First-principles data

NiAl(110) + 13.0 Cl/nm² (adsorbed on the bare surface), removal of one surface atom as NiCl2(g), 0.92 nm^2 surface supercell | RPBE//r2SCAN+rVV10 (remark: not checked against measurements; a rebuilt layer, which a real surface needn't reach; an upper bound; r2SCAN+rVV10's magnetism here may be an artefact) | removal energy (at the easiest site found, with any ligands taken from the surface) 2.11 eV
V_O with added N near the a-HfO2/a-In2O3 interface, 1.3 angstroms inside the In2O3 (amorphous) from interface 1 | HISS (remark: one site in one model; the glass itself may hold the carrier; includes a wider rearrangement of the stack; an unsure charge correction; the same calculation in HSE06 missed its lab check) | transition level above valence band of amorphous In2O3 (+4/+3) 2.64 eV
gaseous ZrClI, name: chloroiodozirconium | CCSD(T)//ωB97X-D3(BJ) (remark: not a one-electron transition, so may not be a spectrum's first strong band) | vertical ionization energy 7.43 eV
otherwise clean Si(001)-2×1, strained by +1.5% in its plane, reaction BH2* → BH* + H* (decomposition of an adsorbed fragment; the group's H moves to a surface Si atom that is three or more bonds from its site, and its B atom bonds to a surface Si atom that is two bonds from its site) at the two atoms of one dimer (Si-BH2 and Si-H), 2.44 nm² cell | r2SCAN+rVV10 (remark: this method missed its lab check on barriers; a bare dimer is flat rather than buckled in some state; a spin crossing wasn't calculated; on this stretched face a flat dimer may be lower; other bonds change too; the surface rearranged as it relaxed) | activation barrier 1.85 eV | reverse barrier 2.60 eV
ZnO, vacancy on the O sublattice (VO), charge +1, spin 1/2, about C3v symmetry, nucleus: Zn with 4 O at 1.96 to 1.97 Å, 3.25 Å from the atom with the most spin | PBEsol on HSE06 geometries (remark: this charge is never the stable one; the isotropic part lacks core polarization) | isotropic ⁶⁷Zn hyperfine coupling a -3.61 MHz | axial ⁶⁷Zn hyperfine coupling b (A∥ = a + 2b) 0.08 MHz
Ru(0001) surface with a 1/4 ML p(2×2) oxygen adlayer in hcp hollow sites, C atom (bonded to 3 H and C; 2.4 Å above the adsorbate-free surface's top heavy atom) of intact adsorbed Si(OEt)4, surface concentration Γ = 0.99 nm⁻² | RPBE ΔSCF on r2SCAN+rVV10 geometries (remark: not checked against measurements; the hole is probably overscreened in this small cell) | core-level C 1s binding-energy shift (relative to C bonded to 3 H and C in gaseous Si(OEt)4, after adding the adsorbate-free surface's work function) -0.47 eV
SH⁺ + VCl3 + 2e⁻ fragmentation channel of gas-phase VCl3(SH) under electron impact | B2GP-PLYP-D3(BJ)//ωB97X-D3(BJ) (remark: not checked against measurements) | thermochemical threshold energy at 0 K 12.92 eV
amorphous SiO2 with 4.1×10¹⁴ OH/cm², reaction O-[C8H11O2Si]* + HfCl4 → O-HfCl3* + [C8H11O2Si]Cl at a full inhibitor layer of trimethoxy(phenyl)silane (bound by SiPh(OMe)3 + H* → SiC8H11O2* + CH4O; 2.1 per nm²), less one molecule per cell,, surface cell area 1.45 nm², p = 10 Pa | transition-state theory on optB88-vdW//r2SCAN+rVV10 (remark: not checked against measurements; one patch of a glass that a learned potential made; the reference layer relaxed to a lower form; the slab has a lower form; with estimated vibrations) | log10 of the net rate per site in s⁻¹, ignoring competing reactions (150 °C) -14.9 | log10 of the net rate per site in s⁻¹, ignoring competing reactions (250 °C) -9.7 | log10 of the net rate per site in s⁻¹, ignoring competing reactions (350 °C) -7.7
Zn and Si co-doped wurtzite AlN (16.7% and 16.7% of cation sites, respectively), (0001) film, biaxial strain ε = -2%, one quasi-random cation arrangement in an Al32Zn8Si8N48 cell | DFT (r2SCAN) (remark: the same calculation in r2SCAN+rVV10 missed its lab check) | optical permittivity perpendicular to c 4.41 | optical permittivity along c 4.66
GaN(0001), with OH on three in four of the top Ga atoms and H2O on the rest, band of the torsion of OH bonded to Ga (the 4th highest in wavenumber of 4 such; one mode per cell), 1.0 nm² cell | DFT (PBEsol) (remark: the slab has an unscreened polarization field) | harmonic wavenumber 392 cm-1
cubic RhSi [P213, cubic], isolated [111] wire in vacuum, 1.04 nm in diameter,, Rh27Si27 per period, 54 atoms in total | RPBE on rescaled r2SCAN geometries (remark: partly reconstructed from the ideal cut) | density of states at the Fermi level 0.577 states/(eV atom)
HfO2 on (0001)-oriented GaN, O atom (bonded to 1 Ga at 1.83 Å and 1 Hf at 1.94 Å with an angle of 161°; 1.0 Å into the amorphous HfO2 from the interface at the Ga face (0001) of GaN) in a stack | HSE06 ΔSCF (remark: atoms' shifts narrowly missed their lab check; one small model of the interface) | core-level O 1s binding-energy shift (relative to the mean line inside the amorphous HfO2) -0.66 eV
D1a Ni4W, crystal structure from r2SCAN | r2SCAN with spin–orbit coupling + Boltzmann transport with a constant mean free path (remark: not checked against measurements) | transverse orbital magnetoresistance Δρ/ρ (averaged over three axes, with field times mean free path at 100 T nm) 0.70 % | transverse orbital magnetoresistance Δρ/ρ (averaged over three axes, with field times mean free path at 1000 T nm) 24 % | longitudinal orbital magnetoresistance Δρ/ρ (averaged over three axes, with field times mean free path at 100 T nm) 0.39 % | longitudinal orbital magnetoresistance Δρ/ρ (averaged over three axes, with field times mean free path at 1000 T nm) 16 %
pair of neutral Nb and Te atoms in vacuum, lowest electronic state found, unrestricted calculation | scalar-relativistic ωB97M-V (remark: unlike r2SCAN's) | net number of unpaired spins (1.4 Å apart) 1
tetragonal NiYB4 [I4/mmm, tetragonal], crystal structure from r2SCAN | r2SCAN with spin–orbit coupling + Boltzmann transport with a constant mean free path (remark: the same calculation in r2SCAN missed its lab check) | apparent carrier density from the size of the mean Hall coefficient at 295 K 1.55 ×10²² cm⁻³ | Hall mobility at 295 K per nm of mean free path 1.77 cm²/(V s)
pair of neutral Cr and Hg atoms in vacuum, lowest electronic state found, unrestricted calculation | scalar-relativistic LDA (remark: unlike r2SCAN's) | net number of unpaired spins (1.2 Å apart) 2 | net number of unpaired spins (1.3 Å apart) 4 | net number of unpaired spins (1.5 Å apart) 4
Cs adatom on free-standing single-layer hexagonal BN with a four-atom vacancy (one N plus its three nearest neighbours) and 6 O-substituted rim atoms | HSE06+rVV10 on r2SCAN+rVV10 geometries (remark: the same calculation in r2SCAN+rVV10 missed its lab check) | binding energy (at its deepest site, against the free atom, positive if bound) 0.90 eV | energy relative to the free atom (at the transition state for passing through) 0.71 eV | energy relative to an adatom on the pristine sheet (at its deepest site) -0.61 eV | energy relative to an adatom on the pristine sheet (at the transition state for passing through) 0.99 eV
amorphous indium zinc oxide with an atomic In:Zn ratio of 1:5, Zn atom (bonded to 4 O; 3.12 Å from the defect) at an O vacancy holding one H (charge -1; as H on metal; the missing O was bonded to 4 Zn; nearest metals Zn at 1.8 Å, Zn at 1.9 Å, Zn at 2.1 Å, Zn at 2.7 Å and Zn at 3.1 Å) | HSE06 on r2SCAN geometries (remark: such values missed their lab check; a learned potential made the glass; it may ionize in a larger cell; metals trap two of the electrons, and in HSE06 such forms are almost never as stable as charge +1) | quadrupole coupling C_Q of ⁶⁷Zn 15.0 MHz
one added water molecule (whole or as two hydroxyls) in amorphous In-Ga-Zn oxide (In:Ga:Zn = 1:1:4), at a site beside a void where it rests at charge 0 as two hydroxyls, with O bonded to Zn at 2.06 Å, Zn at 2.14 Å, In at 2.20 Å, and O bonded to Zn at 2.06 Å, In at 2.20 Å | hybrid DFT (HSE06) (remark: a learned potential made the glass; not checked against measurements, and a related check on crystals missed; one site in one model) | energy as two hydroxyls less that as the whole molecule -1.91 eV
a-InGaZnO4 surface, OH coverage 6.9 nm⁻², reaction O-H* + O-SiMe2(NMe2)* → (O)2SiMe2* + HNMe2 (later ligand exchange; following O-H* + SiMe2(NMe2)2 → O-SiMe2(NMe2)* + HNMe2; the grafted Si is bonded to one O of the surface), periodic surface cell, 1.16 nm² | ωB97M-V//r2SCAN+rVV10 (remark: r2SCAN+rVV10 missed its lab check on barriers; a higher saddle may lie on the way; may be largely strain; one patch of a glass that a learned potential made; the saddle covers only part of the step) | activation barrier 1.10 eV
SiH3SiH2* dissociation to SiH3* + SiH2* on Si-precovered CoSi(100) (Co/Si termination, 12.8 Si adatoms nm⁻²), cell cross-section 1.17 nm^2 | optB88-vdW//rev-vdW-DF2 (remark: not checked against measurements) | reaction energy (each species adsorbed separately) -0.20 eV
Ag adatom on a freestanding h-BN monolayer | rev-vdW-DF2 (remark: not checked against measurements) | binding energy of the free neutral atom to the sheet (positive if bound) 0.19 eV
single hydrogen atom on a pristine suspended graphene membrane | HSE06-D3(BJ) on r2SCAN+rVV10 geometries (remark: barely checked against measurements) | binding energy (at its deepest site, against the free atom, positive if bound) 0.77 eV | energy relative to ½ H2 (at its deepest site) 1.49 eV
a-InGaZnO (In:Ga:Zn = 4:1:1), O atom (bonded to 2 In and 1 Ga; 3.58 Å from the defect) at interstitial H (charge -1; as a hydroxyl; nearest metals Zn at 2.2 Å, In at 2.4 Å, In at 2.6 Å, Ga at 2.7 Å and Zn at 3.2 Å) | LAK on r2SCAN geometries (remark: such values missed their lab check; a learned potential made the glass; the structure isn't a minimum in HSE06; metals trap two of the electrons, and in HSE06 such forms are almost never as stable as charge +1; includes a lasting rearrangement of the glass) | quadrupole coupling C_Q of ¹⁷O 3.96 MHz